| formula | symmetry | case | method | remark | result |
|---|---|---|---|---|---|
| cubic IrLiSnTi | F-43m | - | SCAN+rVV10 | - | median ħω of optical transitions 3.512 eV |
| orthorhombic MoV3(001) slab | Cmcm | thickness t = 8.6 Å | GGA-PBEsol | - | WF 4.80 eV |
| tetragonal Ni2Y3Zn(101) slab | P4/mmm | thickness t = 12.9 Å | r²SCAN | - | WF 3.48 eV |
| monoclinic CrS6V2 | C2/m | two-dimensional (2D) nanosheet, thickness of 2 layers | r²SCAN | doubtful: the cells may differ in a second way, such as a distortion that only some of them made, so their differences needn't come from the stated change | density of states N(E) averaged over approximately EF ± 0.2 eV 0.230 states/eV per atom; degree of spin polarisation around EF 76.07 %; maximum site-projected spin moment 2.549 μB |
| tetragonal Cl5Cs3Mn | I4/mcm | neutral chlorine self-interstitial, periodic cell with 36 atoms | GGA-PBEsol | - | net spin magnetization integrated over the cell 19 μB; maximum site-projected spin moment 4.194 μB |
| tetragonal Pd5Pt4Zn4(110) slab | I4/m | thickness t = 20.5 Å | HSE | - | calculated band gap Eg 0.00 eV |
| trigonal Br6GeScTl | P312 | - | GGA-PBEsol | - | formation energy from the elements -1.28 eV per atom |
| orthorhombic B2CSc | Pmma | nitrogen on the carbon site, 1 of 8 replaced | GGA-PBEsol | - | density of states N(E) averaged over approximately EF ± 0.4 eV 0.247 states/eV per atom |